| Compound | System | Method | Remark | Result |
|---|---|---|---|---|
| a-HfO₂ (6.7 OH/nm²) | reaction O-H* + HfI4 → O-HfI3* + HI at a full inhibitor layer of (dimethylamino)trimethylsilane (bound by SiMe3(NMe2) + H* → SiC3H9* + C2H7N; 2.5 per nm²), less one molecule per cell,, surface cell area 1.19 nm², p = 10 Pa | transition-state theory on r2SCAN+rVV10 | not checked against measurements; a higher saddle may lie on the way; a lower path may exist; from a constrained structure, not a true saddle; one patch of a glass that a learned potential made; the rate leaves out the wait in a deeper state, so may be far too fast; the top may be a constrained point on the way into the layer; with estimated vibrations | log10 of the net turnover frequency in s⁻¹ at 150 °C, neglecting competing reactions 0.9 |
| clean Ru(10-10) | MoCl5 adsorbed on a full inhibitor layer of (dimethylamino)trimethylsilane (bound by SiMe3(NMe2) → SiC5H14N* + ½ H2; 2.2 per nm²), 0.92 nm² of surface per supercell | r2SCAN+rVV10 | r2SCAN+rVV10's magnetism here may be an artefact | closest approach of the molecule's Mo to any surface Ru atom 2.64 Å; vertical distance of the precursor's Mo above the undisturbed layer's highest heavy atom -3.9 Å; net QTAIM (Bader) charge of the adsorbed species -1.29 e |
| bare (100) face of TiN | H2O adsorbed on a full inhibitor layer of trimethoxy(propyl)silane (bound by Si(nPr)(OMe)3 → SiC5H13O2* + CH3O*; 1.7 per nm²), 1.78 nm² of surface per supercell | optB88-vdW//r2SCAN+rVV10 | r2SCAN+rVV10 missed its lab check on layers' densities and losses | molecular ΔE_ads (negative for binding) -0.54 eV |
| a-SiO₂ (4.1 OH/nm²) | tetrakis(dimethylamido)molybdenum adsorbed on a full inhibitor layer of bis(dimethylamino)dimethylsilane (bound by SiMe2(NMe2)2 + H* → SiC4H12N* + C2H7N; 2.1 per nm²), 1.45 nm² of surface per supercell | transition-state theory on ωB97M-V//r2SCAN+rVV10 | not checked against measurements; one patch of a glass that a learned potential made; the slab has a lower form; with estimated vibrations | log10 k_des (k_des in s⁻¹) for desorption of the intact molecule at 150 °C 10.2; log10 k_des (k_des in s⁻¹) for desorption of the intact molecule at 250 °C 11.9; log10 k_des (k_des in s⁻¹) for desorption of the intact molecule at 350 °C 12.9 |
| clean W(110) | reaction AlCl3 → AlCl2* + Cl* at a full inhibitor layer of aniline (bound by aniline → C6H6N* + ½ H2; 2.7 per nm²), surface cell area 1.48 nm², p = 10 Pa | transition-state theory on rev-vdW-DF2//r2SCAN+rVV10 | not checked against measurements; the inhibitors move aside, over an unknown barrier; with estimated vibrations | log10 of the forward rate constant from the adsorbed state (s⁻¹) at 250 °C 4.6 |